Simulation summary

TiZrCN (P4mm, No. 99)
functional: DFT (r2SCAN)
unit-cell parameter a: 3.180 angstrom
length of lattice vector c: 8.974 angstrom

ordered Ga0.5Al0.5P (R3m, No. 160)
functional: PET-OMAD-S (machine-learned potential)
modulus of rigidity (Hill average): 43.64 GPa
VRH-averaged elastic modulus E: 110.9 GPa
elastic tensor component C11: 147.7 GPa
elastic tensor component C12: 51.48 GPa
elastic tensor component C13: 42.41 GPa
elastic tensor component C33: 156.8 GPa

orthorhombic nickel monosilicide(001) surface (Pnma, No. 62), 13.8 Å film
functional: DFT (PBE)
remark: doubtful: it includes the strain energy of another functional's geometry
surface energy per unit area: 1.89 J m-2

ordered Cd0.5Zn0.5Te(11-20) surface (R3m, No. 160), 9.0 Å film
functional: PBE0@PBE
ionisation energy: 6.13 eV

ordered Ta0.5Nb0.5As (Cm, No. 8)
functional: DFT (PBEsol)
formation energy from the elements: -0.67 eV per atom

epsilon-FeSi (P213), (001) surface, 6.7 Å film
functional: rev-vdW-DF2
remark: doubtful: the average over energy may be far from the value at the Fermi level itself, and can even change the other way
D(E) averaged from about 0.2 eV below to about 0.2 eV above EF: 1.504 states/eV per atom

rhombohedral germanium(II) selenide
functional: MACE-MPA-0 (machine-learned potential)
remark: doubtful: it includes the strain energy of another functional's geometry
formation energy from the elements: -0.22 eV per atom
measured: GeSe (Pnma): formation enthalpy = -50.3 kJ/mol (298.15 K)

MgCoF4 (Cmmm)
functional: DFT (PBEsol)
unit-cell parameter a: 6.567 angstrom
lattice parameter b: 6.594 angstrom
length of lattice vector c: 3.126 angstrom
D_calc: 3.907 g/cm^3
average distance from each atom to its closest neighbor: 1.998 angstrom
separation of the closest pair of atoms: 1.984 angstrom

Sb4Te5Se (Cm), (010) surface, 6.3 Å film
functional: DFT-LDA
electron work function: 4.54 eV

NbSi5C6 (P3m1, No. 156), P dopant on a C site (site 4 of 6), 1 in 24
functional: DFT (r2SCAN)
D(E) averaged from about 0.4 eV below to about 0.4 eV above EF: 0.194 states/eV per atom

ZrPt2Se3Te3 (Cm, No. 8)
functional: r2SCAN+D3(BJ)
D(E) averaged from about 0.2 eV below to about 0.2 eV above EF: 0.165 states/eV per atom

Ga3AsSb2 (P3m1), neutral Ga-on-As antisite, 24-atom cell, from the pure elements
functional: DFT-LDA
remark: doubtful: it includes the strain energy of another functional's geometry
formation energy: 1.30 eV

PdPtF6(11-20) surface (R-3, No. 148), 13.2 Å film
functional: DFT (PBE)
remark: doubtful: the gap is so narrow that the bands may be crossed or inverted
computed minimum direct band gap: 0.062 eV

HfO2 (Pca21), Nb substituting for Hf, 1 in 8
functional: DFT (PBEsol)
total magnetization of the cell: 1 μB
max. atomic spin moment ms: 0.423 μB

NbMoSe3Te (P3m1, No. 156), Fe dopant on a Nb site, 1 in 4
functional: LAK
D(E) averaged from about 0.4 eV below to about 0.4 eV above EF: 0.223 states/eV per atom

face-centered cubic palladium(111) surface, 6.7 Å film
functional: PET-OMat-S (machine-learned potential)
surface energy per unit area: 1.28 J m-2
measured: Pd (fcc, Fm-3m): mean surface energy = 2.1 J/m²

silver monochloride (AgCl), (001) film, about 11 Å thick, with Cu for the outermost Ag
functional: SCAN
electron affinity: 4.62 eV

PbBi2ZrO6 (R3, No. 146), neutral vacancy on the Bi sublattice (site 1 of 2), 30-atom cell
functional: DFT-LDA
remark: doubtful
total magnetization of the cell: 0.017 μB
max. atomic spin moment ms: 0.003 μB

C15b Laves phase MgCu4Sn
functional: DFT (PBE)
D(E) averaged from about 0.4 eV below to about 0.4 eV above EF: 0.164 states/eV per atom

ThCd3 (P63/mmc), (0001) surface, 7.3 Å film
functional: PET-MAD-S 1.6 (machine-learned potential)
surface energy per unit area: 1.10 J m-2

Co2ZrSi2(100) surface (I4/mmm, No. 139), 5.6 Å film
functional: DFT (PBEsol)
average distance from each atom to its closest neighbor: 2.322 angstrom
film thickness measured between the outermost atomic centers: 3.989 angstrom
separation of the closest pair of atoms: 2.170 angstrom

orthorhombic dinickel germanide(001) surface, 10.9 Å film
functional: DFT (PBE)
average distance from each atom to its closest neighbor: 2.392 angstrom
film thickness measured between the outermost atomic centers: 9.654 angstrom
separation of the closest pair of atoms: 2.258 angstrom

L12 Ag3In(111) surface, 9.8 Å film
functional: DFT (PBE)
average distance from each atom to its closest neighbor: 2.967 angstrom
film thickness measured between the outermost atomic centers: 7.895 angstrom
separation of the closest pair of atoms: 2.958 angstrom

MgZnGe2O6 (R3, No. 146), Al dopant on a Ge site (site 1 of 2), 1 in 8
functional: DFT-LDA
total magnetization of the cell: 0.975 μB
max. atomic spin moment ms: 0.060 μB